First-principles data

CaMgGa (Pnma); DFT-r2SCAN; electric field gradient (EFG) Vzz at calcium nuclei: 1.13 ×10²¹ V/m²; EFG asymmetry (Ca): 0.27; absolute value of the nuclear quadrupole coupling constant of calcium: 1.11 MHz; maximum calcium nuclear quadrupole resonance (NQR) frequency: 0.236 MHz; electric field gradient (EFG) Vzz at magnesium nuclei: 0.48 ×10²¹ V/m²; EFG asymmetry (Mg): 0.53
WSe2 (C2/m); r²SCAN+rVV10; electric field gradient (EFG) Vzz at tungsten nuclei: 13.4 ×10²¹ V/m²; EFG asymmetry (W): 1
In12La4Rh (Im-3m, cubic); DFT-r2SCAN; electric field gradient (EFG) Vzz at lanthanum nuclei: 5.20 ×10²¹ V/m²; EFG asymmetry (La): 0.00; absolute value of the nuclear quadrupole coupling constant of lanthanum: 25.9 MHz; maximum lanthanum nuclear quadrupole resonance (NQR) frequency: 5.55 MHz; electric field gradient (EFG) Vzz at rhodium nuclei: 0.00 ×10²¹ V/m²
LaO9P3 (C222_1, orthorhombic); DFT-r2SCAN; electric field gradient (EFG) Vzz at lanthanum nuclei: 9.88 ×10²¹ V/m²; EFG asymmetry (La): 0.98; absolute value of the nuclear quadrupole coupling constant of lanthanum: 49.2 MHz; maximum lanthanum nuclear quadrupole resonance (NQR) frequency: 9.46 MHz
Co3N3Ti4Zr2 (C2/c, monoclinic); DFT-r2SCAN; electric field gradient (EFG) Vzz at zirconium nuclei: 2.74 ×10²¹ V/m²; EFG asymmetry (Zr): 0.41; absolute value of the nuclear quadrupole coupling constant of zirconium: 11.6 MHz; maximum zirconium nuclear quadrupole resonance (NQR) frequency: 3.39 MHz
GaNiV4 (Cmmm, orthorhombic); DFT-r2SCAN; electric field gradient (EFG) Vzz at nickel nuclei: 3.40 ×10²¹ V/m²; EFG asymmetry (Ni): 0.44; absolute value of the nuclear quadrupole coupling constant of nickel: 13.3 MHz; maximum nickel nuclear quadrupole resonance (NQR) frequency: 6.87 MHz; electric field gradient (EFG) Vzz at gallium nuclei: -5.96 ×10²¹ V/m²; EFG asymmetry (Ga): 0.81
CaCl10Ra4 (I4/m, tetragonal); r²SCAN+rVV10; electric field gradient (EFG) Vzz at radium nuclei: 4.09 ×10²¹ V/m²; EFG asymmetry (Ra): 0.70; electric field gradient (EFG) Vzz at calcium nuclei: 0.018 ×10²¹ V/m²; EFG asymmetry (Ca): 0.00; absolute value of the nuclear quadrupole coupling constant of calcium: 0.017 MHz; maximum calcium nuclear quadrupole resonance (NQR) frequency: 0.004 MHz
AgBr5 (P2_1/m, monoclinic); r²SCAN+rVV10; electric field gradient (EFG) Vzz at silver nuclei: 9.12 ×10²¹ V/m²; EFG asymmetry (Ag): 0.89
GeSr2Te4 (Ama2, orthorhombic); r²SCAN+rVV10; electric field gradient (EFG) Vzz at germanium nuclei: 1.33 ×10²¹ V/m²; EFG asymmetry (Ge): 0.76; absolute value of the nuclear quadrupole coupling constant of germanium: 6.30 MHz; maximum germanium nuclear quadrupole resonance (NQR) frequency: 0.998 MHz
C2GaSiTa4 (P-6m2, hexagonal); DFT-r2SCAN; electric field gradient (EFG) Vzz at gallium nuclei: -12.8 ×10²¹ V/m²; EFG asymmetry (Ga): 0.00; absolute value of the nuclear quadrupole coupling constant of gallium: 52.9 MHz; maximum gallium nuclear quadrupole resonance (NQR) frequency: 26.4 MHz; electric field gradient (EFG) Vzz at silicon nuclei: -4.48 ×10²¹ V/m²; EFG asymmetry (Si): 0.00
AlCa3Pt3 (Cmcm, orthorhombic); DFT-r2SCAN; electric field gradient (EFG) Vzz at aluminum nuclei: 4.86 ×10²¹ V/m²; EFG asymmetry (Al): 0.34; absolute value of the nuclear quadrupole coupling constant of aluminum: 17.2 MHz; maximum aluminum nuclear quadrupole resonance (NQR) frequency: 5.06 MHz
Nb2PtV (P4_2/mmc, tetragonal); DFT-r2SCAN; electric field gradient (EFG) Vzz at niobium nuclei: 9.20 ×10²¹ V/m²; EFG asymmetry (Nb): 0.26; absolute value of the nuclear quadrupole coupling constant of niobium: 71.2 MHz; maximum niobium nuclear quadrupole resonance (NQR) frequency: 11.8 MHz; electric field gradient (EFG) Vzz at vanadium nuclei: -0.45 ×10²¹ V/m²; EFG asymmetry (V): 0.00
Ga5Rh2Sr (Immm, orthorhombic); DFT-r2SCAN; electric field gradient (EFG) Vzz at strontium nuclei: 5.48 ×10²¹ V/m²; EFG asymmetry (Sr): 0.10; absolute value of the nuclear quadrupole coupling constant of strontium: 40.4 MHz; maximum strontium nuclear quadrupole resonance (NQR) frequency: 6.73 MHz; electric field gradient (EFG) Vzz at rhodium nuclei: -3.64 ×10²¹ V/m²; EFG asymmetry (Rh): 0.08
Al3Fe2Y (Cmcm, orthorhombic); DFT-r2SCAN; electric field gradient (EFG) Vzz at yttrium nuclei: -8.96 ×10²¹ V/m²; EFG asymmetry (Y): 0.10; electric field gradient (EFG) Vzz at iron nuclei: -3.52 ×10²¹ V/m²; EFG asymmetry (Fe): 0.08
Ag3F8Np (I4/mmm, tetragonal); r²SCAN+U; electric field gradient (EFG) Vzz at fluorine nuclei: 2.81 ×10²¹ V/m²; EFG asymmetry (F): 0.03
Cu2Pd3Si (Cmmm, orthorhombic); DFT-r2SCAN; electric field gradient (EFG) Vzz at silicon nuclei: 1.49 ×10²¹ V/m²; EFG asymmetry (Si): 0.87